First-principles data

r2SCAN+rVV10 with HSE06 band edges run on Ti(10-11) contact to tetragonal BaTiO3(100) (remark: this method failed a lab check: a barrier's change between two metals on one substrate) finished: electron barrier = 0.04 eV, hole barrier = 3.25 eV